Calculated properties

r²SCAN gives F in an interstitial position in Ta₅N₆ (space group #193) (under 1 bar of F2, if no compound forms) (remark: not checked against measurements; the real crystal is probably full of vacancies, unlike this ideal one) a log10 of the fluorine solubility (atoms per host atom) at 400 °C of -2.5 and a log10 of the fluorine solubility (atoms per host atom) at 800 °C of -3.3.
r²SCAN predicts that F in an interstitial position in HfC (space group #225) (F takes a site of C and pushes that atom out, under 1 bar each of HF and H2, if no compound forms) (remark: not checked against measurements) has a log10 of the fluorine solubility (atoms per host atom) at 100 °C of -42.7, a log10 of the fluorine solubility (atoms per host atom) at 400 °C of -25.2 and a log10 of the fluorine solubility (atoms per host atom) at 800 °C of -17.0.
r²SCAN predicts that the F–vacancy complex in Au (space group #225) (vacancies in equilibrium, under 1 bar each of HF and H2, if no compound forms) (remark: not checked against measurements; it has a very soft mode at the vacancy, so its vibrations are rough) has a log10 of the fluorine solubility (atoms per host atom) at 100 °C of -24.6, a log10 of the fluorine solubility (atoms per host atom) at 400 °C of -14.8 and a log10 of the fluorine solubility (atoms per host atom) at 800 °C of -10.1.
RPBE on rescaled r²SCAN geometries gives F in an interstitial position in VC (space group #225) (F takes a site of C and pushes that atom out, under 1 bar of F2, if no compound forms) (remark: not checked against measurements; run without spin, though r2SCAN would give the crystal moments) a log10 of the fluorine solubility (atoms per host atom) at 100 °C of -7.2, a log10 of the fluorine solubility (atoms per host atom) at 400 °C of -5.6 and a log10 of the fluorine solubility (atoms per host atom) at 800 °C of -4.7.